{"formula": "InAlO3", "case": "(100) film, about 10 Å thick (on the ordered crystal's own axes), with Se for the outermost O", "xc": "HSE06", "electron affinity [eV]": 4.30}
{"formula": "Cu₄In₃Pb₃Ti₆", "sg": "Amm2", "xc": "r2SCAN+rVV10", "calculated band gap [eV]": 0.00}
{"formula": "Ag₂La₃Zn(110) surface", "sg": "P4/mmm", "case": "film thickness 5.3 Å", "xc": "vdW-DF2", "remark": "doubtful: it includes the strain energy of another functional's geometry", "surface energy [J/m²]": 0.73}
{"formula": "A15 PdV₃", "sg": "Pm3̄n", "case": "Ca substitutional on vanadium, 16.7% Ca doping", "xc": "PBEsol+DMFT", "largest lasting moment of a d shell in the paramagnet [μB]": 1.636, "largest instantaneous moment of a d shell [μB]": 2.532}
{"formula": "Ga2BP3", "sg": "Cm", "case": "(010) surface, 16.3 Å film", "xc": "HISS", "electron affinity [eV]": 4.71}
{"formula": "S₂SeTeW₂", "sg": "Cm", "case": "ultrathin sheet, N = 2 layers", "xc": "rev-vdW-DF2", "mean electron effective mass [electron masses]": 0.47}
{"formula": "Al₈CoLa₂", "sg": "P4/mmm", "case": "neutral Al antisite on the La site, 33-atom supercell", "xc": "r2SCAN", "density of states within about 0.4 eV of the Fermi level [states/eV per atom]": 0.377}
{"formula": "Rb2HfF6", "sg": "P-3m1", "case": "(11-20) surface, 9.1 Å film", "xc": "r2SCAN", "ionization potential [eV]": 8.59}
{"formula": "Ga₃In₂P₂Sb₃", "sg": "Cm", "xc": "r2SCAN", "remark": "doubtful: the gap is so narrow that the bands may be inverted", "hole mass (harmonic mean over directions) [m_e]": 0.068}
{"formula": "CoNi₂(001) surface", "sg": "I4₁/amd", "case": "film thickness 5.2 Å", "xc": "BEEF-vdW", "work function [eV]": 4.87}
{"formula": "NbTi5C6", "sg": "C2/m", "xc": "r2SCAN", "lattice constant a [Å]": 5.333, "lattice constant b [Å]": 9.240, "lattice constant c [Å]": 5.336, "density [g/cm³]": 5.417, "mean distance to the nearest neighbour [Å]": 2.164, "β of the conventional cell [°]": 109.5}
{"formula": "Fe₃GeTe₂", "sg": "P6₃/mmc", "case": "ultrathin sheet, N = 2 layers", "xc": "rVV10", "density of states within about 0.2 eV of the Fermi level [states/eV per atom]": 0.692, "spin polarisation near the Fermi level [%]": 0.61, "largest spin moment on one atom [μB]": 2.499}
{"formula": "OSSc₂Zr₆", "sg": "Fm3̄m", "xc": "WC", "remark": "doubtful: it includes the strain energy of another functional's geometry", "formation energy [eV per atom]": -0.94}
{"formula": "P₇Ru₁₂Sc₂", "sg": "P6̄", "case": "Cl substitutional on P (7-fold site), substituted fraction x = 1/14", "xc": "r2SCAN+D3(BJ)", "density of states within about 0.4 eV of the Fermi level [states/eV per atom]": 0.395}
{"formula": "O₂PbSr", "sg": "P4/mmm", "xc": "r2SCAN", "energy of mixing from SrO and PbO in the Fm-3m structure [meV/atom]": -43.63}
{"formula": "O₃S", "sg": "P2₁/c", "case": "Cu substitutional on S, substituted fraction x = 1/8", "xc": "HSE06", "calculated widest gap near the Fermi level [eV]": 3.796, "calculated gap between filled and empty levels [eV]": 1.208, "net spin moment of the cell [μB]": 3, "largest spin moment on one atom [μB]": 1.333}